LAK on r2SCAN geometries gives an O atom (bonded to 2 In and 2 Zn; 3.17 Å from the defect) at an O vacancy holding two H (charge 0; as two H on metals; the missing O was bonded to 3 In and 1 Zn; nearest metals Zn at 1.9 Å, In at 2.2 Å, In at 2.2 Å, In at 2.3 Å and Zn at 3.0 Å) in InGaZnO<sub>4</sub> with an amorphous structure (remark: such values missed their lab check; a learned potential made the glass) a nuclear quadrupole coupling constant C_Q of ¹⁷O of -2.56 MHz.